Simulation summary

compound	space group	case	functional	remark	result
half-Heusler HoPdBi	-	substitutional Sn on the Bi site (SnBi)	r²SCAN with HSE06 band edges	Its formation energy is below zero at every Fermi level, so either the crystal takes up this defect in bulk, or a competing phase that would limit it isn't listed; 4f levels left out	transition level ε(-1/0) measured from the VBM 0.01 eV; transition level ε(-1/0) measured down from the CBM 0.13 eV
triclinic ordered Ga1.5Al0.5O3	#2	substitutional Cl on the O site (ClO), lattice site 2i, frac. coords [0.23, 0.33, 0.39]	r²SCAN with HSE06 band edges	-	transition level ε(0/+1) measured from the VBM 4.59 eV; transition level ε(0/+1) measured down from the CBM 0.04 eV
Zn4Se3S	R3m	Al on Zn's site, site 3a at 0 0 0	HSE06 hybrid DFT	-	transition level ε(0/+1) measured from the VBM 2.45 eV; transition level ε(0/+1) measured down from the CBM 0.03 eV
trigonal lithium dysprosium antimonide (Li3DySb2)	#164	Sb-site vacancy (VSb)	r²SCAN with HSE06 band edges	further charges may be stable; 4f levels left out	transition level ε(0/+1) measured from the VBM 0.12 eV; transition level ε(0/+1) measured down from the CBM 0.01 eV
monoclinic Bi2WO4(TeO3)2	#15	substitutional Sn on the Bi site (SnBi)	DD-RSH-CAM	further charges may be stable	transition level ε(-1/+1) measured from the VBM 2.47 eV; transition level ε(-1/+1) measured down from the CBM 2.12 eV
HfTiO4	P-1	interstitial Hf	HSE06 hybrid DFT	-	transition level ε(+3/+4) measured from the VBM 3.11 eV; transition level ε(+3/+4) measured down from the CBM 1.84 eV; transition level ε(+2/+3) measured from the VBM 4.32 eV; transition level ε(+2/+3) measured down from the CBM 0.63 eV
YAl7N8	Cm	Mg on Al's site, site 2a at 0.1 0 0.67	HSE06 hybrid DFT	-	transition level ε(-1/0) measured from the VBM 0.75 eV; transition level ε(-1/0) measured down from the CBM 3.77 eV
orthorhombic CsLiSO4	#62	interstitial H (H_{i})	DD-RSH-CAM	The perfect crystal gains by a distortion that a defect or a carrier set off in another calculation, so it is probably unstable at 0 K, and these numbers are for the undistorted form	transition level ε(-1/+1) measured from the VBM 6.77 eV; transition level ε(-1/+1) measured down from the CBM 3.45 eV
gallium nitride (GaN)	-	complex formed by substitutional Be on the Ga site and substitutional Fe on the Ga site (BeGa–FeGa)	HSE06 hybrid DFT	-	transition level ε(0/+1) measured from the VBM 0.02 eV; transition level ε(0/+1) measured down from the CBM 3.17 eV; transition level ε(-1/0) measured from the VBM 0.62 eV; transition level ε(-1/0) measured down from the CBM 2.57 eV; transition level ε(-2/-1) measured from the VBM 3.18 eV; transition level ε(-2/-1) measured down from the CBM 0.02 eV
CuPt-ordered GaAs0.5P0.5	#160	As-site vacancy (VAs)	HSE06 hybrid DFT	further charges may be stable	transition level ε(-3/-2) measured from the VBM 1.74 eV; transition level ε(-3/-2) measured down from the CBM 0.12 eV
double perovskite Ba2InSbO6	-	interstitial H (H_{i})	r²SCAN with HSE06 band edges	-	transition level ε(0/+1) measured from the VBM 2.61 eV; transition level ε(0/+1) measured down from the CBM 0.01 eV
AlTaO4	C2/m	interstitial H	HSE06 hybrid DFT	-	transition level ε(-1/+1) measured from the VBM 4.51 eV; transition level ε(-1/+1) measured down from the CBM 1.23 eV